Simulation summary

| Compound | Space group | Functional | Magnetic polarization J [T] |
|---|---|---|---|
| Ba2Bi2CaCuF14 | C2/c, #15 | r²SCAN+U | 0.037 |